DFT results

When a Co atom occupying a Zn lattice site (Co_Zn) in ZnO (charge 0, spin 3/2, about C3v symmetry, nucleus: Zn with 4 O at 1.97 to 1.98 Å, 3.21 Å from the atom with the most spin, mean of 3 alike) is calculated with r2SCAN on HSE06 geometries, the zinc-67 nuclear quadrupole coupling constant (NQCC) is 2.01 MHz and the Voronoi spin population of the atom is 0.002 electrons. When a Li–N defect pair (Li_Zn–N_O) in ZnGaInO₄ (space group P2/m) (Ga and Zn ordered in rows, charge -1, spin 1/2, on the O site with 2 Ga and 2 Zn at a mean 2.03 Å, about Cs symmetry, nucleus: Zn with 1 N at 1.96 Å and 3 O at 1.98 to 2.05 Å, 1.96 Å from the atom with the most spin) is calculated with PBEsol on HSE06 geometries, the zinc-67 nuclear quadrupole coupling constant (NQCC) is -15.3 MHz and the Voronoi spin population of the atom is 0.010 electrons.